PBEsol gives W2MnPtNi2 [P4mm] (-1.6% (100) biaxial strain) a mean atomic volume of 12.9 Å^3/atom. DD-RSH-CAM gives cubic CsMnCl3 a theoretical energy gap of 6.72 eV. HSE06 predicts that L12 Ni3Sn (ε_[001] = +1.2%, uniaxial) (remark: doubtful: the average over energy may be far from the value at the Fermi level itself, and can even change the other way) has a mean density of states in a window of roughly ±0.2 eV centred on E_F of 0.344 states/eV per atom. HSE06 gives HfZrTi2O8 [Cm] (-0.8% (001) biaxial strain) a theoretical energy gap of 4.27 eV. HSE06 predicts that RuPtCuAl6 [P4mm] has a mean density of states in a window of roughly ±0.2 eV centred on E_F of 0.284 states/eV per atom. HSE06 predicts that CoNi4Cu3 [P2/m] has a theoretical energy gap of 0.00 eV. HSE06 predicts that Ba2CrNbO6 [Fm-3m] (remark: not the ground state) has a highest spin moment of any atom of 2.802 μ_B. LDA predicts that MoReS4 [P-6m2] has a magnetic moment per atom of 0.00 μB/atom. r2SCAN+D3(BJ) gives C14H4Br6N4 [P-1] a shear modulus (VRH average) of 6.77 GPa, a Hill-averaged Young's modulus of 17.26 GPa and a Hill-averaged Poisson ratio of 0.275. rev-vdW-DF2 predicts that PdS2Br6 [P-1] has a mean atomic volume of 28.4 Å^3/atom. r2SCAN50 predicts that Rb2AgCuTe2 [P-6m2] (at the lattice parameters of K2AgCuTe2) has a theoretical smallest direct gap of 3.984 eV. r2SCAN gives Li2NbF6 [P-31m] a bulk modulus K of 66 GPa. PET-OMat-S (machine-learned potential) predicts that Ba8Te3SeH8 [C2/m] has a formation energy from the elements of -1.03 eV atom⁻¹. GFN1-xTB (tight binding) predicts that Rh8Au [I4/mmm] has a mean atomic volume of 14.7 Å^3/atom. PBEsol gives Zr10CrW [P-1] (remark: without LO-TO splitting) a top zone-centre optical mode of 200 cm⁻¹. r2SCAN+rVV10 gives Zr2TiV6Mn3 [Immm] (ε_[001] = +1%, uniaxial) a mean density of states in a window of roughly ±0.4 eV centred on E_F of 1.008 states/eV per atom.